Calculated properties

Experimentally, TiO2 (anatase, I41/amd) has a mean surface energy of 0.74 J/m² (anhydrous surface).
Q: What does PBEsol+U give for the (110) surface of anatase TiO2 [I41/amd, No. 141] (d_slab = 4.0 Å)?
A: The surface energy is 1.73 J/m².

Q: What does GGA-PBEsol give for HfZrO4 [P21/c, No. 14]?
A: The mean electronic relative permittivity is 4.939 and the long-wavelength refractive index (mean over directions) is 2.222.

Q: What does GGA-PBE give for the (11-20) surface of TiWC [P3m1] (6.0 Å film)?
A: The mean distance to the nearest neighbour is 2.060 Å, the distance between the film's outermost nuclei is 4.598 Å and the shortest distance between two atoms is 1.999 Å.

Task: estimate the r²SCAN result for Hf2TiN3 [C2/m, No. 12].
Answer: computed band gap 0.00 eV